Task: estimate the r²SCAN result for Y3Ni4As4 (Immm).
Answer: density of states within about 0.4 eV of the Fermi level 0.499 states/eV per atom